[DFT (r2SCAN)] amorphous phase of InGaZnO₄ (270 K/ps quench), Zn atom (with a share of the trapped electrons; neighbours O at 1.91, 1.94 and 1.94 Å; nearest metal Zn at 2.42 Å; 3.64 Å from the defect) at interstitial H (charge -1; as a hydroxyl; nearest metals In at 2.7 Å, In at 2.8 Å, Ga at 3.2 Å, In at 3.5 Å and Zn at 3.5 Å) (remark: not checked against measurements; a learned potential made the glass; it may ionize in a larger cell; metals trap two of the electrons, and in HSE06 such forms are almost never as stable as charge +1; without the cell's charged background, about 0.2 eV higher per unit of positive charge; with the core hole its sign may differ): initial-state Zn 1s binding energy relative to the average for zinc in the defect-free film = 0.15 eV, Zn 1s BE shift (initial state only, same atom, defective minus pristine) = 0.91 eV